DFT results

We ran HSE06 on the (0 0 1) face of Mo2RuTe4 (space group P-1) (14.1 Å film) (remark: doubtful: it includes the strain energy of another functional's geometry) and found that its specific surface energy is 0.24 J m-2.
When the (0001) face of Ta4Nb3 (space group R-3m) (13.2 Å film) is calculated with PBEsol, the workfunction is 3.99 eV.